{"compound": "PS8V4", "space_group": "F-43m", "method": "PBEsol+DMFT", "largest long-lived d-shell local moment in the paramagnetic state [μB]": 0.562, "largest instantaneous d-shell moment m_inst [μB]": 1.869}
{"compound": "RuIr3", "space_group": "P4/mmm", "system": "(110) surface, 9.5 Å film", "method": "HISS", "remark": "doubtful: it includes the strain energy of another functional's geometry", "surface energy σ [J m⁻²]": 3.81}